Computed values

compound, symmetry, case, method, remark, result
tetragonal CuAgI2, "I-42d, No. 122", -, DFT (r2SCAN), -, energy of formation -0.25 eV per atom
BaCuSi2O6, I4/mmm, (001) surface, r²SCAN+U, may be polar, surface energy 1.41 J/m²